DFT results

BLYP predicts that a (001)-oriented film of Li₄NH (roughly 10 Å in thickness, outermost Li sites occupied by Cu) has an ionization energy of 4.2 eV.